When the recoil ejection of F from the surface of Cl-terminated Si(111) (initially one Cl per surface Si) with 5.2 Cl atoms per nm² replaced by F (F knocked outward at 0° to the surface normal, starting 0.45 Å below the highest atom, 1 F-Si bond to the substrate, 1.15 nm² supercell at 0 K) is calculated with RPBE on r²SCAN geometries (remark: the same calculation in r2SCAN missed its lab check on differences between elements' cohesive energies), the unrelaxed removal energy of neutral F (all atoms fixed) is 5.50 eV.